First-principles data

Within GGA-PBEsol, a neutral vacant Te site (VTe) (site 1 of 3) in a sheet of Bi4SeTe5 (cell size N_atoms = 20) (remark: doubtful) is found to have a conduction band minimum below the vacuum level of 4.37 eV.
A (110) slab of HfPdBi (I4mm) (9.6-Å-thick slab) was studied in GGA-PBEsol, where its vacuum work function equals 4.05 eV.
Within GGA-PBE, a (001) slab of B1 HfC (9.3-Å-thick slab) is found to have a nearest-neighbor distance averaged over all atoms of 2.273 Å, a film thickness measured between the outermost atomic centers of 6.981 Å and a shortest interatomic distance of 2.228 Å.
Within PBE+rVV10L, a (100) surface slab of Fe4Ni (around 12 Å thick, {211} surface in the parent cubic setting) is found to have a net magnetic moment μ of 2.20 Bohr magnetons per atom.
Within DFT-LDA, a sheet of ZrSnSe4 (P2/m) (1 layer) is found to have a vacuum work function of 5.96 eV.
Within vdW-DF-cx, a (110) slab of GeSiO4 (C2221) (15.0-Å-thick slab) is found to have a conduction band minimum below the vacuum level of 3.94 eV.
Within TPSS, a neutral Cl interstitial in vacancy-ordered double perovskite Rb2TeCl6 (Fm-3m) (36-atom cell) is found to have a total spin moment per cell of 1 μB and a largest local spin magnetic moment μ_spin of 0.371 μB.
A (111) slab of antifluorite Li2Se (17.2-Å-thick slab) was studied in GGA-PBEsol, where its calculated minimum direct band gap equals 3.164 eV.